PdAu4In2 (Cmmm) by DFT (r2SCAN) => single-crystal elastic constant C44 21.2 GPa, single-crystal elastic constant C55 34.8 GPa, single-crystal elastic constant C66 32.0 GPa
BaAlBO4 (Cm, No. 8) by DFT (r2SCAN) (remark: elastically unstable) => single-crystal elastic constant C44 22.1 GPa, single-crystal elastic constant C55 56.6 GPa, single-crystal elastic constant C66 -5.7 GPa, single-crystal elastic constant C15 6.4 GPa, single-crystal elastic constant C25 10.2 GPa, single-crystal elastic constant C35 15.4 GPa
BaSr2Ti2O7 (I4/mmm) by DFT (r2SCAN) => single-crystal elastic constant C11 275 GPa, single-crystal elastic constant C12 83.3 GPa, single-crystal elastic constant C13 93.0 GPa, single-crystal elastic constant C33 262 GPa, single-crystal elastic constant C44 83.4 GPa, single-crystal elastic constant C66 105 GPa
Ti3Nb3B4 (Amm2, No. 38) by DFT (r2SCAN) => single-crystal elastic constant C44 159 GPa, single-crystal elastic constant C55 160 GPa, single-crystal elastic constant C66 177 GPa